compound, system, method, remark, net Rh loading per cycle at T = 300 °C [atoms/nm²]
thermal ALD of Rh on Rh(211) using CpRh(C2H4)2 followed by HCOOH, "doses: 10 Pa for 2 s then 100 Pa for 10 s, with 5 s purges", a mean-field microkinetic model on rev-vdW-DF2 (worse than guessing on published processes), "this model missed its lab check; every site acts as a step edge in the model; the precursor already loosens a ligand as it lands; the model has no sink for the precursor's carbon, so any that stays limits growth; self-limited growth, with solid C favoured", 1.6